First-principles data

HSE06+BSE run on A-type Y2O3 (space group #164), +0.75% uniaxial strain along [1-100] finished: n_BSE(589 nm) = 2.171 [observed: unstrained Y2O3 (Ia-3): refractive index 1.892 (electronic long-wavelength limit, extrapolated from dispersion)]
HSE06+BSE run on CaAlAsO (space group #186) finished: n_BSE(589 nm) = 2.770
HSE06+BSE run on CsRbCdZrO4 (space group #82) finished: n_BSE(589 nm) = 1.944
HSE06+BSE run on Sr2GeSiN4 (space group I-4) finished: n_BSE(589 nm) = 2.362